First-principles data

Mo substituting for Sc at the Σ5 (310)[001] symmetric tilt grain boundary in L12 Al3Sc (0.95 solute atoms per nm²) was studied in r²SCAN + Landauer transport (remark: this method missed its lab check on pure metals' clean boundaries; may not be converged), where its RA_doped − RA_clean equals 0.12 fΩ m², its AR equals 1.91 fΩ m², its electron reflection coefficient R (mean) equals 52.5 % and its area-normalised Landauer conductance, G/A equals 0.2748 ×10¹⁵ S/m².

the gas-phase electron-impact dissociative ionization e + La(NCO)₃ → La(NCO)₂⁺ + NCO + 2e was studied in r²SCAN-D4//ωB97X-D3(BJ) (remark: not checked against measurements), where its 0 K thermochemical threshold energy equals 10.76 eV.

Within RPBE//rev-vdW-DF2, the elementary step Al(CH₃)₂Cl* → Al(CH₃)Cl* + CH₃* over the Al termination of Al₃Ta(110) in the presence of preadsorbed fluorine (15.1 atoms/nm²) (1.4 nm² cell) (remark: the layer has a lower arrangement that the search missed; the saddle has no imaginary mode on a rigid slab; the surface itself rearranges; counts from the reactant's rearranged layer; the search may have missed a lower arrangement of the layer; may include a further rebuilding of the surface; any barrier to entering the layer is left out) is found to have a transition-state energy relative to the gas-phase reactant of 1.32 eV.

the bond-breaking step CH₃OH* → CH₂OH* + H* on oxygen-precovered molybdenum (110), 10.7 O nm⁻² (1.12 nm² cell) was studied in rev-vdW-DF2 (remark: the layer has a lower arrangement that the search missed), where its d(C–H) at the transition state for the bond being cleaved equals 1.48 Å, its imaginary frequency of the transition state (magnitude, rigid slab) equals 1029 1/cm, its q_ads(TS), net Bader charge equals -0.23 e and its E_ZPE(TS) − E_ZPE(IS) equals -0.16 eV.

An O atom (bonded to 3 In and 1 Zn; 2.78 Å from the defect) (the higher in coupling of 2 such) at an O vacancy (charge 0; the missing O was bonded to 3 In; nearest metals In at 1.5 Å, In at 1.9 Å, In at 2.7 Å, In at 2.8 Å and Zn at 2.9 Å) in amorphous In-Zn-O with In:Zn = 5:1 was studied in LAK on r²SCAN geometries (remark: such values missed their lab check; a learned potential made the glass), where its NQCC C_Q for ¹⁷O equals 2.74 MHz.

Within DD-PBE0, fluorine substituting for oxygen in amorphous InGaZnO₄ generated with a cooling rate of 3 K/ps (at an O site originally bonded to Ga at 1.87 Å, Zn at 2.06 Å, In at 2.12 Å) (remark: a learned potential made the glass; not checked against measurements; one site in one model; includes a lasting rearrangement of the glass) is found to have a Fermi level, counted upwards from the conduction band minimum, at which the ion takes two electrons and parts into a neutral O vacancy and a distant ion (charge +1) of 0.13 eV.

An ordered monolayer of the amine C6H7N (R-NH2 → RNH2*, R = phenyl) on bare MgO(100) (4.55 molecules per nm², 2 per cell) was studied in rev-vdW-DF2 (remark: this kind of calculation missed its lab check; not every molecule is bonded to the surface), where its adlayer thickness from the outermost atom of the uncoated surface to that of the adsorbates, disregarding hydrogen equals 5.8 Å.

A suspended 1 nm diameter [0001]-oriented nanowire of Re (P6₃/mmc, No. 194) (24 atoms per repeat, 300 K, current along the wire, by projection on atomic spheres) was studied in r2SCAN, where its relative contribution of under-coordinated atoms to the ballistic conductance equals 81.0 %.

Within dielectric-dependent r²SCAN hybrid on r²SCAN geometries, N on Si's site at the C core of the basal 90° Shockley partial in SiC (P63mc) (4H polytype, Burgers vector 1/3⟨1-100⟩, line along ⟨11-20⟩, glide plane (0001), core structure: glide set, with the single-period reconstruction, one defect per 12.3 Å of line) (remark: the same calculation in r2SCAN missed its lab check in Si) is found to have a segregation energy to the dislocation for charge state +1, sign chosen so that positive means attraction of 2.35 eV.

the reaction Zr(CH3)2Cp2(g) + 2 SiH4(g) → ZrSi2(s) + 6 C2H4(g) was studied in RPBE//rev-vdW-DF2 (remark: this method missed its lab check, putting depositions too far uphill), where its electronic reaction energy ΔEr equals 0.06 eV, its reaction free energy at 200 °C with each gas at 1 bar equals -1.87 eV, its reaction free energy at 300 °C with each gas at 1 bar equals -2.35 eV and its reaction free energy at 400 °C with each gas at 1 bar equals -2.81 eV.

The etch step (*Ge)2(*GeH)Ge(OH) + HCl(g) → (*Ge)2GeCl(OH) + *GeH2 (HCl breaking the Ge-Ge dimer bond) on Ge(100)-(2×1), with one OH and one H on each dimer, and every OH on the same side of the row (at the Ge that starts bonded to O at 1.80, Ge at 2.44, Ge at 2.45 and Ge at 2.51 Å, whose 2.51 Å bond breaks, 1.28 nm² cell) was studied in r²SCAN+rVV10 (remark: not checked against measurements; a proton is already shared or passed in the adsorbed state), where its adsorption energy E_ads before reaction (negative = exothermic) equals -0.79 eV.

The etch step (*Si)2SiI2 → the surface without it + SiI2(g) (SiI2 leaving; once the site has reacted with 1 HI) on Si(100)-(2×1), with one H on each dimer atom (1.18 nm² cell) was studied in HSE06-D3(BJ)//r²SCAN+rVV10 with a ωB97M-V cluster correction (remark: r2SCAN+rVV10 missed its lab check on barriers; no saddle was found), where its activation barrier equals 3.50 eV.

Within PBEsol ΔSCF on r²SCAN+rVV10 geometries, a Br atom (bonded to Ta of the surface; one of 2 alike) of reacted Br2 (split into 2 × Br (on Ta)) on TaN(100) (cubic, clean, distorted) (coverage 0.65 per nm²) (remark: not checked against measurements; the thin slab distorts; the surface is metastable, as it has a lower form; the slab is probably too thin, so it may be 0.4 eV off; other products may be lower) is found to have a Br 3d5/2 XPS BE shift (ref. Br bonded to Br in Br₂ gas, adsorbate-free surface WF added) of -5.30 eV.

HF₂⁻/NH₄⁺ attack on the Si–O bond of Si(NH₂)(OH)₂–OSiH₃ (SiON cluster model) in water (3 further explicit waters, etchant at 1 mol/L, its parts already together, associative path) was studied in ωB97M-V/SMD//B3LYP-D4 (remark: this method missed its lab check), where its electronic energy change from the isolated reactants to the product complex equals -98.8 kJ mol⁻¹.

Heᵢ migration in RuO₂ (P4₂/mnm, No. 136) (in the fastest direction, along [001]) was studied in r²SCAN+rVV10 + harmonic transition-state theory on rescaled r²SCAN geometries and vibrations (remark: not checked against measurements; run without spin, though r2SCAN would give the crystal moments; rough, as the barrier is comparable to kT), where its log10 of the diffusion coefficient in m²/s at 100 °C equals -8.1, its log10 of the diffusion coefficient in m²/s at 400 °C equals -7.5, its log10 of the diffusion coefficient in m²/s at 800 °C equals -7.3, its activation energy for diffusion from the Arrhenius slope at 400 °C equals 0.09 eV and its base-10 logarithm of the Arrhenius prefactor for diffusion in m²/s at 400 °C equals -6.8.

the dissociation of adsorbed HCHO into adsorbed CH₂ and O on CO-precovered Ru(0001) (9.8 CO per nm²) (1.02 nm² cell) was studied in r²SCAN+rVV10//rev-vdW-DF2 (remark: the same calculation in rev-vdW-DF2 missed its lab check on clean surfaces' barriers), where its barrier height from the adsorbed reactant to the transition state equals 1.01 eV, its reverse barrier referenced to the products adsorbed separately equals 1.84 eV and its ΔΔE_TS (covered − clean, each vs. gas phase) equals 0.44 eV.

H₂O* on NbSi₂(101̄2) (Si-terminated) with 13.7 O per nm² pre-adsorbed (1.53 nm² cell) was studied in rev-vdW-DF2 (remark: this method missed its lab check on clean surfaces; the surface itself rearranges; the layer rearranges into a lower form than its reference; the layer has a lower arrangement that the search missed; may include a further rebuilding of the surface), where its adsorption energy E_ads (negative = bound) equals -1.08 eV and its ΔΔE_ads vs. clean surface (positive = weaker binding) equals -0.62 eV.

polar orthorhombic (Pca21) Hf0.5Zr0.5O2 with Sr on 3.12% of the cation sites, compensating vacancies on 1.56% of the O sites and uncompensated vacancies on 1.56% of the O sites (stress-free, one quasi-random Zr16Hf15SrO62 cell, single domain, axis 1 the long one and 3 along the polarization as counted from fluorite) was studied in r²SCAN+rVV10 (remark: not checked against measurements), where its stiffness coefficient C11 equals 360 GPa, its stiffness coefficient C22 equals 386 GPa, its stiffness coefficient C33 equals 382 GPa, its stiffness coefficient C23 equals 132 GPa, its stiffness coefficient C13 equals 118 GPa and its stiffness coefficient C12 equals 146 GPa.

Within ωB97X-D3(BJ), the transition state of the gas-phase protolysis Al(CH3CH(CH3)O)(CH3)2 + CH3OH → Al(CH3CH(CH3)O)(CH3O)(CH3) + CH4 (singlet path) is found to have a modulus of the imaginary frequency ω‡ of 1288 1/cm, a r(Al–H) for the extra bond linking the two reactants of 1.80 Å, an Al-H MBO (additional reactant–reactant bond) of 0.15 and a Hirshfeld fragment charge (first reactant) of -0.02 e.

Within r²SCAN+rVV10, an O dangling bond (backed by one Si) near the interface of amorphous SiO2 on monolayer MoS2 (3.4 Å into the amorphous SiO2 from interface 2) (remark: one site in one model; shallow levels aren't counted) is found to have a thermodynamically stable charge state for a Fermi energy at the VBM of single-layer MoS₂ of 0.00 e and a lowest-energy charge state when the Fermi level is at the conduction band edge of the MoS₂ monolayer of -1 e.

A Ce-for-Ga substitution in corundum-type Ga₂O₃ was studied in HSE06, where its distance between Ce and its nearest neighbor O in the +2 charge state equals 2.08 Å, its magnitude of the Ce displacement from its lattice site for defect charge +2 equals 0.30 Å, its distance between Ce and its nearest neighbor O in the +1 charge state equals 2.09 Å, its magnitude of the Ce displacement from its lattice site for defect charge +1 equals 0.28 Å, its distance between Ce and its nearest neighbor O in the 0 charge state equals 2.17 Å and its magnitude of the Ce displacement from its lattice site for defect charge 0 equals 0.42 Å.

gaseous BH2Et (name: ethylborane) was studied in binary-encounter-Bethe (BEB) theory on G0W0 levels//ωB97X-D3(BJ) (remark: not checked against measurements), where its electron energy at the ionization cross section maximum equals 70 eV.

Within RPBE on r²SCAN geometries, amorphous Cu₅₀Zr₅₀ with one added Zn atom (relaxed from the largest voids, mean over sites) (remark: not checked against measurements; a learned potential made the glass; other atoms move most in some hops) is found to have a solution energy at the transition state of the lowest-barrier hop (bulk Zn reference) of 0.65 eV.

Within HSE06 on r²SCAN geometries, a Ga atom (bonded to 5 O at 1.88 to 2.11 Å) in amorphous In-Ga-O with In:Ga = 1:5 (defect-free, quenched sample 4) (remark: such values missed their lab check; a learned potential made the glass) is found to have a ⁷¹Ga C_Q of -11.8 MHz.

One Kr atom in glassy Zr₂Al₂O₇ (at one cell's lowest site, centred 1.76 Å from the nearest atom of the undisturbed glass, closest contact Kr to O 2.67 Å) was studied in PBE0-D3(BJ) on r²SCAN+rVV10 geometries (remark: not checked against measurements; a learned potential made the glass; bonds of the glass change), where its E_sol (vs. free gas, < 0 if bound) equals 3.72 eV.

A Ga atom (bonded to 4 O; 3.92 Å from the defect) at an O vacancy (charge +2; the missing O was bonded to 4 In; nearest metals In at 2.2 Å, In at 2.5 Å, In at 2.6 Å, In at 2.7 Å and In at 3.1 Å) in amorphous In-Ga-Zn oxide (In:Ga:Zn = 3:1:1) was studied in HSE06 on r²SCAN geometries (remark: such values missed their lab check; a learned potential made the glass), where its ⁷¹Ga C_Q equals -12.7 MHz.

C solute at the Σ5 (310)[001] STGB in bcc W (interstitial, 6.3 solute atoms per nm²) was studied in r²SCAN + Landauer transport (remark: this method missed its lab check on pure metals' clean boundaries; the solute changed the boundary's structure; may not be converged), where its RA_doped − RA_clean equals 1.17 fΩ m², its AR equals 2.30 fΩ m², its electron reflection coefficient R (mean) equals 66.7 % and its area-normalised Landauer conductance, G/A equals 0.2898 ×10¹⁵ S/m².

Within HSE06 on r²SCAN geometries, an In atom (bonded to 5 O; 2.56 Å from the defect) at interstitial H (charge +1; as a hydroxyl; nearest metals In at 2.5 Å, In at 2.6 Å, In at 2.7 Å, Ga at 2.7 Å and Zn at 3.0 Å) in amorphous In-Ga-Zn oxide (In:Ga:Zn = 5:1:6) (remark: such values missed their lab check, which had only other elements; a learned potential made the glass) is found to have a ¹¹⁵In quadrupolar coupling constant C_Q of 178 MHz.

The F-vacancy pair (F_O–V_Hf) in zircon-type HfSiO₄ (charge 0, spin 1/2, about C1 symmetry, nucleus: Si with 4 O at 1.60 to 1.69 Å, 1.69 Å from the atom with the most spin) was studied in r²SCAN on HSE06 geometries (remark: this charge is never the stable one; the isotropic part lacks core polarization), where its isotropic hyperfine interaction with the ²⁹Si nucleus equals 34.3 MHz and its ²⁹Si anisotropic hyperfine parameter b (with A∥ = a + 2b) equals -0.86 MHz.

Within optB88-vdW//rev-vdW-DF2, CHCCHCHO on the (111) surface of platinum (remark: the same calculation in rev-vdW-DF2 missed its lab check) is found to have a reaction energy to form it from the gases CH₄, H₂O and H₂ of 4.96 eV.

Within LAK + Landauer transport, N solute at the fcc Ir Σ3 (111)[11̄0] STGB (coherent twin) (interstitial, 1.3 solute atoms per nm²) (remark: the same calculation in r2SCAN missed its lab check on pure metals' clean boundaries; may not be converged) is found to have a RA_doped − RA_clean of 0.0817 fΩ m², an AR of 0.181 fΩ m², an electron reflection coefficient R (mean) of 25.2 % and an area-normalised Landauer conductance, G/A of 1.391 ×10¹⁵ S/m².

A Zn atom (bonded to 4 O; 2.90 Å from the defect) (the higher in shift of 2 such) at interstitial H (charge -1; as H on metal; nearest metals Zn at 1.6 Å, Zn at 1.8 Å, Ga at 2.8 Å, Zn at 2.9 Å and Zn at 2.9 Å) in amorphous Ga-Zn oxide (Ga:Zn = 1:1) was studied in r2SCAN (remark: not checked against measurements; a learned potential made the glass; usually not the lowest form at this charge; without the cell's charged background, about 0.2 eV higher per unit of positive charge; with the core hole its sign may differ), where its ΔEB(Zn 1s, initial state) with respect to the pristine-film Zn average equals 0.37 eV and its Zn 1s binding energy shift in the initial-state approximation, relative to the same atom without the defect equals 0.05 eV.